DFT results

1. amorphous In-Ga-O with In:Ga = 1:5, O atom (bonded to 3 Ga; 3.66 Å from the defect) at interstitial H (charge -1; as H on metal; nearest metals Ga at 1.6 Å, In at 2.1 Å, Ga at 3.0 Å, Ga at 3.0 Å and Ga at 3.3 Å): r2SCAN meta-GGA (remark: not checked against measurements; a learned potential made the glass; usually not the lowest form at this charge; without the cell's charged background, about 0.2 eV higher per unit of positive charge; with the core hole its sign may differ) O 1s binding energy shift in the initial-state approximation, relative to the O mean in the pristine film -0.22 eV, defect-induced initial-state shift in the O 1s binding energy of the same atom -0.08 eV
2. amorphous In-Zn-O with In:Zn = 2:1, O atom (bonded to 1 In and 2 Zn; to 2 In and 2 Zn without the defect; 2.96 Å from the defect) at an O vacancy holding two H (charge 0; as two H on metals; the missing O was bonded to 4 In; nearest metals In at 2.1 Å, In at 2.3 Å, In at 2.4 Å, In at 2.8 Å and Zn at 3.7 Å): r2SCAN meta-GGA (remark: not checked against measurements; a learned potential made the glass; with the core hole its sign may differ) O 1s binding energy shift in the initial-state approximation, relative to the O mean in the pristine film -0.08 eV, defect-induced initial-state shift in the O 1s binding energy of the same atom -0.31 eV
3. amorphous Ga-Zn-O with Ga:Zn = 5:1, O atom (bonded to 3 Ga; 2.96 Å from the defect) at an O vacancy with one H 2.9 Å away (charge -1; as H on metal; the missing O was bonded to 3 Ga; the metals nearest to the vacant site are Ga at 1.6 Å, Ga at 1.6 Å, Ga at 2.1 Å, Ga at 3.4 Å and Ga at 3.4 Å): r2SCAN meta-GGA (remark: not checked against measurements; a learned potential made the glass; metals trap two of the electrons; without the cell's charged background, about 0.2 eV higher per unit of positive charge; with the core hole its sign may differ) O 1s binding energy shift in the initial-state approximation, relative to the O mean in the pristine film 0.11 eV, defect-induced initial-state shift in the O 1s binding energy of the same atom 0.04 eV
4. amorphous InGaZnO4, O atom (bonded to 3 In and 1 Zn; 3.48 Å from the defect) at an O vacancy holding one H (charge -1; as H on metal; the missing O was bonded to 1 Ga and 3 Zn; nearest metals Zn at 1.6 Å, Zn at 1.8 Å, Ga at 1.9 Å, Zn at 2.0 Å and In at 3.4 Å): r2SCAN meta-GGA (remark: not checked against measurements; a learned potential made the glass; metals trap two of the electrons, and in HSE06 such forms are almost never as stable as charge +1; without the cell's charged background, about 0.2 eV higher per unit of positive charge; with the core hole its sign may differ) O 1s binding energy shift in the initial-state approximation, relative to the O mean in the pristine film -0.06 eV, defect-induced initial-state shift in the O 1s binding energy of the same atom -0.09 eV
5. a-In–Ga–Zn–O with cation ratio In:Ga:Zn = 1:1:2, O atom (bonded to 2 Ga and 1 Zn; 3.16 Å from the defect) at an O vacancy with one H 3.7 Å away (charge -1; as H on metal; the missing O was bonded to 2 Ga and 1 Zn; the metals nearest to the vacant site are Zn at 1.4 Å, In at 1.9 Å, Zn at 2.3 Å, Ga at 3.0 Å and Zn at 3.3 Å): r2SCAN meta-GGA (remark: not checked against measurements; a learned potential made the glass; metals trap two of the electrons, and in HSE06 such forms are almost never as stable as charge +1; without the cell's charged background, about 0.2 eV higher per unit of positive charge; with the core hole its sign may differ) O 1s binding energy shift in the initial-state approximation, relative to the O mean in the pristine film 0.26 eV, defect-induced initial-state shift in the O 1s binding energy of the same atom 0.22 eV
6. amorphous Ga-Zn-O with Ga:Zn = 1:2, O atom (bonded to 1 Ga and 3 Zn; 2.65 Å from the defect) at an O vacancy (charge +2; the missing O was bonded to 1 Ga and 3 Zn; nearest metals Ga at 1.8 Å, Zn at 2.2 Å, Zn at 2.3 Å, Zn at 2.3 Å and Zn at 3.1 Å): r2SCAN meta-GGA (remark: not checked against measurements; a learned potential made the glass; without the cell's charged background, about 0.2 eV higher per unit of positive charge; with the core hole its sign may differ) O 1s binding energy shift in the initial-state approximation, relative to the O mean in the pristine film 0.60 eV, defect-induced initial-state shift in the O 1s binding energy of the same atom 0.59 eV
7. amorphous Ga-Zn-O with Ga:Zn = 1:1, O atom (bonded to 2 Ga and 1 Zn; 2.93 Å from the defect) at interstitial H (charge -1; as H on metal; nearest metals Ga at 1.6 Å, Zn at 1.7 Å, Zn at 2.7 Å, Ga at 2.7 Å and Ga at 3.2 Å): r2SCAN meta-GGA (remark: not checked against measurements; a learned potential made the glass; usually not the lowest form at this charge; includes a lasting rearrangement of the glass; without the cell's charged background, about 0.2 eV higher per unit of positive charge; with the core hole its sign may differ) O 1s binding energy shift in the initial-state approximation, relative to the O mean in the pristine film 0.05 eV, defect-induced initial-state shift in the O 1s binding energy of the same atom 0.10 eV
8. a-In–Ga–Zn–O with cation ratio In:Ga:Zn = 1:3:6, O atom (bonded to 1 In, 1 Ga and 1 Zn; 3.60 Å from the defect) at an O vacancy (charge 0; the missing O was bonded to 1 In, 1 Ga and 2 Zn; nearest metals In at 1.6 Å, Ga at 1.9 Å, Zn at 2.1 Å, Zn at 2.1 Å and Zn at 3.5 Å): r2SCAN meta-GGA (remark: not checked against measurements; a learned potential made the glass; with the core hole its sign may differ) O 1s binding energy shift in the initial-state approximation, relative to the O mean in the pristine film 0.19 eV, defect-induced initial-state shift in the O 1s binding energy of the same atom 0.07 eV
9. a-In–Ga–Zn–O with cation ratio In:Ga:Zn = 1:2:1, O atom (bonded to 2 In, 1 Ga and 1 Zn; 2.95 Å from the defect) at an O vacancy holding two H (charge +2; as one H on metal and a hydroxyl; the missing O was bonded to 1 In, 1 Ga and 1 Zn; nearest metals Zn at 1.9 Å, Ga at 2.1 Å, In at 2.9 Å, Ga at 3.3 Å and Ga at 3.3 Å): r2SCAN meta-GGA (remark: not checked against measurements; a learned potential made the glass; without the cell's charged background, about 0.2 eV higher per unit of positive charge; with the core hole its sign may differ) O 1s binding energy shift in the initial-state approximation, relative to the O mean in the pristine film -0.20 eV, defect-induced initial-state shift in the O 1s binding energy of the same atom -0.08 eV
10. a-In–Ga–Zn–O with cation ratio In:Ga:Zn = 4:1:1, O atom (bonded to 2 In and 1 Ga; 3.80 Å from the defect) at an O vacancy holding two H (charge 0; as two H on metals; the missing O was bonded to 3 In; nearest metals In at 2.1 Å, In at 2.2 Å, In at 2.2 Å, In at 3.0 Å and In at 3.4 Å): r2SCAN meta-GGA (remark: not checked against measurements; a learned potential made the glass; with the core hole its sign may differ) O 1s binding energy shift in the initial-state approximation, relative to the O mean in the pristine film -0.03 eV, defect-induced initial-state shift in the O 1s binding energy of the same atom 0.14 eV
11. amorphous Ga-Zn-O with Ga:Zn = 1:5, O atom (bonded to 4 Zn; 3.37 Å from the defect) at an O vacancy (charge +2; the missing O was bonded to 4 Zn; nearest metals Zn at 2.3 Å, Zn at 2.4 Å, Zn at 2.6 Å, Zn at 3.3 Å and Zn at 3.4 Å): r2SCAN meta-GGA (remark: not checked against measurements; a learned potential made the glass; without the cell's charged background, about 0.2 eV higher per unit of positive charge; with the core hole its sign may differ) O 1s binding energy shift in the initial-state approximation, relative to the O mean in the pristine film 0.70 eV, defect-induced initial-state shift in the O 1s binding energy of the same atom 0.41 eV
12. amorphous In-Ga-Zn oxide (In:Ga:Zn = 3:1:1), O atom (bonded to 1 In, 1 Ga and 1 Zn; 3.17 Å from the defect) at an O vacancy holding two H (charge 0; as two H on metals; the missing O was bonded to 2 In and 1 Ga; nearest metals In at 1.8 Å, Ga at 2.0 Å, In at 2.9 Å, Zn at 3.1 Å and In at 3.3 Å): r2SCAN meta-GGA (remark: not checked against measurements; a learned potential made the glass; includes a lasting rearrangement of the glass; with the core hole its sign may differ) O 1s binding energy shift in the initial-state approximation, relative to the O mean in the pristine film -0.08 eV, defect-induced initial-state shift in the O 1s binding energy of the same atom -0.24 eV
13. amorphous Ga-Zn-O with Ga:Zn = 2:1, O atom (bonded to 2 Ga and 2 Zn; 2.44 Å from the defect) at an O vacancy holding two H (charge 0; as two H on metals; the missing O was bonded to 2 Ga and 2 Zn; nearest metals Ga at 2.2 Å, Ga at 2.4 Å, Zn at 2.5 Å, Zn at 2.6 Å and Ga at 3.6 Å): r2SCAN meta-GGA (remark: not checked against measurements; a learned potential made the glass; with the core hole its sign may differ) O 1s binding energy shift in the initial-state approximation, relative to the O mean in the pristine film -0.23 eV, defect-induced initial-state shift in the O 1s binding energy of the same atom -0.19 eV
14. amorphous In-Ga-Zn oxide (In:Ga:Zn = 2:3:1), O atom (bonded to 3 Ga; to 3 Ga and 1 Zn without the defect; 2.23 Å from the defect) at an O vacancy (charge 0; the missing O was bonded to 3 In and 1 Ga; nearest metals In at 1.7 Å, In at 2.3 Å, Ga at 2.5 Å, Ga at 2.8 Å and In at 2.8 Å): r2SCAN meta-GGA (remark: not checked against measurements; a learned potential made the glass; with the core hole its sign may differ) O 1s binding energy shift in the initial-state approximation, relative to the O mean in the pristine film 0.75 eV, defect-induced initial-state shift in the O 1s binding energy of the same atom 0.43 eV
15. amorphous In-Zn oxide (In:Zn = 5:1), O atom (bonded to 3 In and 1 Zn; 3.14 Å from the defect) at an O vacancy with one H 4.1 Å away (charge +1; as H on metal; the missing O was bonded to 4 In; the metals nearest to the vacant site are In at 2.2 Å, In at 2.3 Å, In at 2.5 Å, In at 2.7 Å and Zn at 2.9 Å): r2SCAN meta-GGA (remark: not checked against measurements; a learned potential made the glass; without the cell's charged background, about 0.2 eV higher per unit of positive charge; with the core hole its sign may differ) O 1s binding energy shift in the initial-state approximation, relative to the O mean in the pristine film 0.03 eV, defect-induced initial-state shift in the O 1s binding energy of the same atom 0.06 eV
16. amorphous In-Zn-O with In:Zn = 1:5, O atom (bonded to 2 In and 2 Zn; 3.99 Å from the defect) at an O vacancy (charge 0; the missing O was bonded to 1 In and 3 Zn; nearest metals Zn at 1.7 Å, Zn at 1.9 Å, Zn at 2.0 Å, In at 2.6 Å and Zn at 3.1 Å): r2SCAN meta-GGA (remark: not checked against measurements; a learned potential made the glass; it may ionize in a larger cell; with the core hole its sign may differ) O 1s binding energy shift in the initial-state approximation, relative to the O mean in the pristine film 0.02 eV, defect-induced initial-state shift in the O 1s binding energy of the same atom 0.23 eV